Calculated properties

formula, space group, case, theory, result
monoclinic HfO2, -, "biaxially strained by +3% in the (100) plane, cell otherwise fixed", PET-OMat-S (machine-learned potential), "energy difference ΔE with respect to the unstrained lattice 29.19 meV/atom; average in-plane normal stress (+ tensile, − compressive) 11.48 GPa"
Ga2AlInAsBi3, Cm, +1% uniaxial deformation along [010], GGA-PBEsol, energy difference ΔE with respect to the unstrained lattice 0.449 meV/atom; uniaxial normal stress (compression negative) 0.499 GPa
ordered Ga0.5Al0.5Bi, P3m1, -4.5% uniaxial deformation along [0001], PET-OMat-S (machine-learned potential), energy difference ΔE with respect to the unstrained lattice 14.19 meV/atom; uniaxial normal stress (compression negative) -2.942 GPa
ordered Hf0.4Zr0.2Ti0.4N, Cm, "biaxially strained by +2.4% in the (010) plane, cell otherwise fixed", PET-OMat-S (machine-learned potential), "energy difference ΔE with respect to the unstrained lattice 21.97 meV/atom; average in-plane normal stress (+ tensile, − compressive) 12.31 GPa"
Ti3Ni3Al2, Pm, under biaxial strain of +2% in the (001) plane, SevenNet-0 (machine-learned potential), "energy difference ΔE with respect to the unstrained lattice 3.908 meV/atom; average in-plane normal stress (+ tensile, − compressive) 2.073 GPa"
LuYNi4Si4, C2/m, +0.75% biaxial strain in the (001) plane, SevenNet-l3i5 (machine-learned potential), "energy difference ΔE with respect to the unstrained lattice 1.237 meV/atom; average in-plane normal stress (+ tensile, − compressive) 1.775 GPa"
TiRuV4W2O20, Pm, "+2.4% uniaxial deformation along [001], cell otherwise fixed", PET-OMAD-S (machine-learned potential), energy difference ΔE with respect to the unstrained lattice 3.374 meV/atom; uniaxial normal stress (compression negative) 2.997 GPa
ordered InP0.2Sb0.8, R3m, "+6.75% shear, axes [0001] and [1-100]", GGA-PBE, energy difference ΔE with respect to the unstrained lattice 8.507 meV/atom; σ_shear 1.150 GPa